## Pd<sub>4</sub>Au<sub>3</sub>Zn(110) surface [P4/mmm, tetragonal]
RPBE results
remark: on the Pd2AuZn side of (110), next to Pd
RPBE activation energy for H<sub>2</sub>S* dissociation: 0.35 eV
DFT-RPBE transition state energy for dissociative chemisorption of H<sub>2</sub>S: -0.056 eV
E<sub>ads</sub>(dissociated H<sub>2</sub>S, adjacent fragments, RPBE): -0.79 eV

## Cu2CoO3 [Pmmn], (021) surface, slab: large
r²SCAN results
hydrogen adsorption energy calculated with the r²SCAN functional: -0.418 eV